At the r2SCAN+rVV10 level, orthorhombic RuB₂(001) deposited on rhombohedral BaSnF₆(112̄0) (remark: this method failed a lab check: work of separation) shows a work of separation per unit area of 0.55 J m⁻².